Simulation summary

PBEsol run on tetragonal ordered GaAs0.5P0.5 in P-4m2, 3/3 SL finished: volume = 21.3 Å3/atom
rev-vdW-DF2 run on HfZr2S2Se4 in P3m1, +1.5% biaxial strain in the (0001) plane finished: volume = 24.7 Å3/atom
LDA run on cubic InLa2Si in Fm-3m finished: volume = 26.6 Å3/atom
rev-vdW-DF2 run on Janus SnSSe finished: volume = 24.7 Å3/atom
r2SCAN+SOC run on tetragonal CuPd2Ta in I4/mmm finished: volume = 14.5 Å3/atom
vdW-DF2 run on tetragonal SnHgLi2Te4 in I-42m finished: volume = 36.2 Å3/atom
r²SCAN run on tetragonal Ni2RhTa in I-4m2 finished: volume = 13.0 Å3/atom
r2SCAN+D4 run on monoclinic Ag2La2O5 in C2/m, (100) in-plane biaxial strain of -3% finished: volume = 14.5 Å3/atom
SOGGA run on trigonal In2V4CO in P-3m1 finished: volume = 13.1 Å3/atom
r2SCAN+D3(BJ) run on hexagonal AlScB4 in P6/mmm, 2/2 SL finished: volume = 9.1 Å3/atom
r²SCAN run on hexagonal GaKSi in P63/mmc finished: volume = 27.0 Å3/atom
optB88-vdW run on BaPtAs2 in P2/m finished: volume = 25.6 Å3/atom